crystal  symmetry  functional  remark  result
RaCdOTe  P6$_3$mc  r²SCAN+rVV10  -  electron DOS effective mass 0.19 m_e; effective DOS N$_c$ (T = 300 K) 2.2e+18 cm⁻³; energy distance from the lowest conduction band to the next 0.54 eV; effective mass of holes 0.83 m_e; hole density-of-states effective mass 1.6 m_e; hole effective density of states (Nv) at 300 K 5.1e+19 cm⁻³
Y9Al3N2  P-3m1  r²SCAN  -  number of 4d electrons per yttrium atom in filled states 1.9; Y 4d-band center vs. E$_F$ (occupied states) -1.94 eV; number of 3p electrons per aluminum atom in filled states 2.5; Al 3p-band center vs. E$_F$ (occupied states) -1.74 eV; number of 2p electrons per nitrogen atom in filled states 4.1; N 2p-band center vs. E$_F$ (occupied states) -4.20 eV
HgCdAsBr  Pmma  r²SCAN+rVV10 shifted to the HSE06 gap  -  refractive index for 589 nm light polarised parallel to the a-axis 2.85; real part of the refractive index for E ∥ b at 589 nm 2.89; refractive index along the c axis at 589 nm 2.72
Ca$_2$LaSn  P4/mmm  r²SCAN  -  DOS at the Fermi level (SOC included) 0.54 per eV per atom
Cs$_4$Pb$_3$Cl$_{10}$  I4/mmm  r²SCAN shifted to the HSE06 gap+SOC  -  n(0) 1.92; electronic dielectric constant 3.67; refractive index at 589 nm 2.04; Δn (long-wavelength limit) 0.033; double refraction for 589 nm light 0.046; optical absorption edge at 1 μm⁻¹ (direct transitions only) 1.87 eV
SbO$_2$F  Pnna  r²SCAN  -  average Bader charge of Sb 3.06 e; average Bader charge of O -1.16 e; average Bader charge of F -0.74 e
TaWO5  C2/c  r²SCAN+U  -  electron DOS effective mass 1.9 m_e; effective DOS N$_c$ (T = 300 K) 6.7e+19 cm⁻³; separation between the lowest conduction band and the next one of the same spin 0.00 eV; effective mass of holes 3.3 m_e; hole density-of-states effective mass 7.3 m_e; hole effective density of states (Nv) at 300 K 4.9e+20 cm⁻³
Pd4AgAu2  P1  r²SCAN  -  DOS at the Fermi level 0.76 per eV per atom
YIn$_2$  I4$_1$/amd  r²SCAN  -  shortest In–In distance 3.12 Å; Y–In nearest-neighbor distance 3.16 Å
SrSiP$_2$  C2/c  r²SCAN  -  first-order pressure coefficient of the electronic gap -28.8 meV/GPa; calculated ∂E$_g$/∂(ln V) 1.72 eV; calculated derivative of the smallest direct gap with respect to ln V 1.72 eV; modulus of hydrostatic compression 59.7 GPa
CaCoIn$_6$  P4/mmm  r²SCAN  metallic, and in good metals electrons carry most of the heat  Pugh's ratio B/G 2.33; longitudinal speed of sound 3.52 km s⁻¹; transverse speed of sound 1.84 km s⁻¹; Debye-averaged speed of sound 2.06 km s⁻¹; T$_{Debye}$ 212 K; minimum lattice thermal conductivity κ$_{min}$ 0.48 W/m·K
Hf2WGa2  P4/mbm  r²SCAN  -  reflection dip wavelength λ$_{dip}$ 650 nm; reflectivity at the dip wavelength 37 %
MgNiSn  P4/nmm  r²SCAN  -  intensity reflection coefficient at 450 nm 40 %; intensity reflection coefficient at 550 nm 31 %; intensity reflection coefficient at 633 nm 48 %; intensity reflection coefficient at 650 nm 51 %
HfPtAl  P-62m  r²SCAN  metallic, and in good metals electrons carry most of the heat  Wiedemann–Franz electronic thermal conductivity at 300 K 12 W/m·K; Pugh's ratio B/G 3.75; longitudinal speed of sound 4.31 km s⁻¹; transverse speed of sound 1.91 km s⁻¹; Debye-averaged speed of sound 2.16 km s⁻¹; T$_{Debye}$ 248 K; minimum lattice thermal conductivity κ$_{min}$ 0.67 W/m·K
Ta2NbSe2S4  P3m1  r²SCAN+rVV10  -  Fermi-level DOS projected onto Ta 5d orbitals (per eV per Ta atom) 1.17; Fermi-level DOS projected onto Nb 4d orbitals (per eV per Nb atom) 0.40; Fermi-level DOS projected onto Se 4p orbitals (per eV per Se atom) 0.081; Fermi-level DOS projected onto S 3p orbitals (per eV per S atom) 0.15
SrCoRhAs2  I-4m2  r²SCAN  -  shear modulus μ 34.6 GPa; elastic modulus (E) 89.7 GPa; Poisson ratio 0.30; theoretical density 6.84 g/cm3; modulus of hydrostatic compression 71.2 GPa; Ranganathan–Ostoja-Starzewski anisotropy index 0.65
SrIn$_3$  Pmmn  r²SCAN  -  formation energy -0.44 eV atom⁻¹
Hf$_6$MnSn$_2$  P$\bar{6}$2m  r²SCAN  -  DOS at the Fermi level 0.63 per eV per atom
YPt$_2$Ag  I4/mmm  r²SCAN  -  intraband plasma frequency 4.95 eV; root-mean-square Fermi velocity 7.70 ×10⁵ m/s; ρλ 16.6 ×10⁻¹⁶ Ω m²; ħω_p,min 4.84 eV; maximum Drude plasma frequency 5.00 eV; ρλ along the most favorable axis 15.9 ×10⁻¹⁶ Ω m²
NiPt$_2$Zn  I4/mmm  r²SCAN  -  formation energy -0.38 eV atom⁻¹
CaNi$_2$(PO$_4$)$_2$  C2/c  r²SCAN+U  -  electron DOS effective mass 22 m_e; effective DOS N$_c$ (T = 300 K) 2.5e+21 cm⁻³; separation between the lowest conduction band and the next one of the same spin 0.00 eV; effective mass of holes 9.0 m_e; hole density-of-states effective mass 6.2 m_e; hole effective density of states (Nv) at 300 K 3.9e+20 cm⁻³
Sr2CaAu4Sn3  P-4m2  r²SCAN  -  reflection dip wavelength λ$_{dip}$ 690 nm; reflectivity at the dip wavelength 50 %
K$_2$SrNi(NO$_2$)$_6$  Fm$\bar{3}$  r²SCAN+U  -  shear modulus μ 18.7 GPa; elastic modulus (E) 48.3 GPa; Poisson ratio 0.29; theoretical density 2.89 g/cm3; modulus of hydrostatic compression 38.1 GPa; Ranganathan–Ostoja-Starzewski anisotropy index 1.5
YbCuAs2  P4/nmm  r²SCAN  -  theoretical density 8.68 g/cm3